DFT results

crystal & system & method & length of the S-Mo bond anchoring it to the surface prior to recoil [Å] & length of the S-O bond anchoring it to the surface prior to recoil [Å] & length of the O-Mo bond anchoring it to the surface prior to recoil [Å] & mean sulfur-oxygen bond length within the group before the kick [Å] & Q$_{Bader}$(group) before recoil [e] & Bader charge on the kicked S atom before the kick [e] \\
\hline
monolayer of MoS2, then modified (added O: 5.7 per nm²) & recoil ejection of SO3 from the surface, kick along the outward normal to the group SO3 as a whole with ligands that it shared with its neighbours, which has 1 S-Mo, 1 S-O and 1 O-Mo bonds to the surface and whose S lies 1.18 Å below the highest atom, 1.40 nm² cell at 0 K & r²SCAN & 2.77 & 1.56 & 2.03 & 1.47 & 0.03 & 3.91 \\